DFT results

Within r²SCAN, a defect pair of Sc on the Ga site and Li on the Ga site in GaN (charge -2, Cs symmetry, local vibrational mode: the 2nd highest of 9, mostly of atoms other than the defect's Li) (remark: may lie within the host's longitudinal optical band) is found to have a harmonic wavenumber of 760 cm-1 and a harmonic wavenumber (¹⁵N in place of ¹⁴N at an N 2.03 Å from the defect's Li) of 753 cm-1.
Within PBEsol on HSE06 geometries, a defect pair of an interstitial H atom and a Ga-on-As antisite defect in GaAs (charge 0, spin 1/2, about Cs symmetry, nucleus: As with 4 Ga at 2.43 to 2.46 Å, 3.87 Å from the atom with the most spin) is found to have a quadrupole coupling eQVzz/h of ⁷⁵As of 15.5 MHz and a net spin on the atom (in its Voronoi cell) of 0.055 electrons.
The etch step *GaBr + HBr(g) → *GaBr-Br + H (on 1 Sb), where Br is shared with Ga (HBr splitting its H-Br bond; once the site has reacted with 1 HBr) on bare (110) surface of GaSb (cell area 1.58 nm²) was studied in RPBE//r2SCAN+rVV10 (remark: not checked against measurements; a barrierless path may exist; a higher saddle may lie on the way; the molecule first splits at other atoms; the saddle covers only a later part of the step; the saddle covers only part of the step), where its reverse barrier equals 0.22 eV.
Within PBEsol ΔSCF on HSE06 geometries, an O atom (bonded to 1 C at 1.34 Å and 1 Si at 1.64 Å with an angle of 139°; bonded to the added C; 1.3 Å into the amorphous SiO2 from the interface) at interstitial C (charge -1; spin moment 1 μB; 1.2 Å into the amorphous SiO2 from the interface) in a stack of SiO₂/4H-SiC(11̄00) interface (remark: atoms' shifts narrowly missed their lab check; one small model of the interface) is found to have an initial-state part of the O 1s shift (relative to the same atom without the defect) of -0.48 eV and a final-state (screening) part of the O 1s shift (relative to the same atom without the defect) of 0.37 eV.
the BH(CH₃)₂ + H₂ → BH₂CH₃ + CH₄ protolysis transition state in the gas phase (singlet-state reaction) was studied in ωB97X-D3(BJ), where its magnitude of the imaginary frequency equals 1131 cm-1, its B-H distance (additional bond between the two reactants) equals 1.26 Å, its B-H Mayer bond order (additional bond between the two reactants) equals 0.33 and its total Hirshfeld charge on the first reactant's atoms equals -0.11 e.
A defect pair of an interstitial H atom and Te on the P site in GaP (charge +1, spin 1/2, about Cs symmetry, nucleus: H with 1 P at 1.50 Å, part of the defect, 4.13 Å from the atom with the most spin) was studied in HSE06 (remark: this charge is never the stable one), where its principal ¹H hyperfine value (smallest in size) equals 401 MHz, its principal ¹H hyperfine value (middle in size) equals 401 MHz and its principal ¹H hyperfine value (largest in size) equals 403 MHz.
Within PW6B95-D3(BJ)//ωB97X-D3(BJ), the gas-phase oxidative addition CoCp(CO) + HBr → CoHCpBr(CO) (remark: the same calculation in ωB97M-V missed its lab check on activation energies) is found to have an activation enthalpy at 298 K (from separated reactants, triplet path) of 10.9 kJ/mol.
Within r2SCAN+rVV10 on rev-vdW-DF2 geometries, an ordered monolayer of the carboxylic acid C12H22O2 (R-COOH → RCOO* + ½ H2, R = undec-10-enyl) on bare Cu(100) surface (5.26 molecules/nm², 2 per cell) (remark: not checked against measurements) is found to have a reaction energy per molecule (from the uncoated surface and the gas, negative if favourable) of -2.07 eV and a work function of the uncoated surface of 4.66 eV.
the aqueous reaction between HF and Si(OH)₃-CH₂Si(OH)₃ (a cluster analogue of SiC or SiCO) that breaks the Si–C linkage (3 additional explicit water molecules, 1 M etchant, associative mechanism) was studied in PBE0-D3(BJ)/SMD//B3LYP-D4 (remark: this method missed its lab check; the change with temperature is unreliable), where its log10 of the Eyring rate per bond in s⁻¹ (80 °C, 1 mol/L of etchant) equals -9.8.
NaCl-type CaO with 2 Ba substituted for Ca per 16 formula units (single quasi-random supercell, zero stress) was studied in PBEsol (remark: not checked against measurements), where its energy relative to 0.875 rock-salt CaO + 0.125 rock-salt BaO equals 109.7 meV per formula unit.
An F atom (bonded to Hf, and to Ti of the surface; one of 3 alike) of intact adsorbed HfF4 on hydroxylated anatase TiO₂ (001) facet with 4.7 singly coordinated OH groups per nm² (adsorbate coverage of 0.78 per nm²) was studied in r2SCAN on r2SCAN+rVV10 geometries (remark: the real surface's full reconstruction is left out), where its Bader charge of F (ground state) equals -0.72 e, its Bader charge of F (with the core hole, counting its charge) equals 0.00 e, its adsorbate's gain of Bader electrons with the core hole (which overstates the charge transfer) equals 0.29 and its range of the initial-state F 1s shifts over the like atoms (highest less lowest) equals 0.32 eV.
Within HISS, F on O's site in amorphous Ga2O3 (at an O site originally bonded to Ga at 1.83 Å, Ga at 1.93 Å, Ga at 1.95 Å) (remark: a learned potential made the glass; not checked against measurements; one site in one model) is found to have a Fermi level, counted upwards from the conduction band minimum, at which the ion takes two electrons and parts into a neutral O vacancy and a distant ion (charge +1) of -0.15 eV.